IrAl (space group Pm-3m), Ta migration by the vacancy mechanism, on Ir's site, paired with a vacancy of Ir; optB86b-vdW on r2SCAN geometries; Ta magnetic moment in the lowest-energy configuration: 0 Bohr magnetons